InGaZnO4 (amorphous), 12 O atoms (those within 4 Å of the defect) at an O vacancy holding one H (charge +1; as H on metal; the missing O was bonded to 1 Ga and 2 Zn; nearest metals Zn at 1.9 Å, Zn at 2.1 Å, Ga at 2.1 Å, Zn at 2.8 Å and In at 3.3 Å); r2SCAN (remark: not checked against measurements; a learned potential made the glass; includes a lasting rearrangement of the glass; without the cell's charged background, about 0.2 eV higher per unit of positive charge); mean initial-state O 1s binding-energy shift (relative to the same atoms without the defect) -0.05 eV
amorphous mixed oxide of indium, gallium and zinc in the atomic proportions 3:1:2, 12 O atoms (those within 4 Å of the defect) at an O vacancy holding one H (charge -1; as H on metal; the missing O was bonded to 2 In, 1 Ga and 1 Zn; nearest metals Ga at 1.9 Å, Zn at 1.9 Å, In at 2.1 Å, In at 2.3 Å and In at 3.7 Å); r2SCAN (remark: not checked against measurements; a learned potential made the glass; metals trap two of the electrons, and in HSE06 such forms are almost never as stable as charge +1; without the cell's charged background, about 0.2 eV higher per unit of positive charge); mean initial-state O 1s binding-energy shift (relative to the same atoms without the defect) -0.05 eV
amorphous mixed oxide of indium, gallium and zinc in the atomic proportions 2:1:1, 13 O atoms (those within 4 Å of the defect) at an O vacancy (charge +2; the missing O was bonded to 2 In and 2 Zn; nearest metals Zn at 1.8 Å, Zn at 2.1 Å, In at 2.3 Å, In at 2.7 Å and Ga at 3.3 Å); r2SCAN (remark: not checked against measurements; a learned potential made the glass; includes a lasting rearrangement of the glass; without the cell's charged background, about 0.2 eV higher per unit of positive charge); mean initial-state O 1s binding-energy shift (relative to the same atoms without the defect) 0.01 eV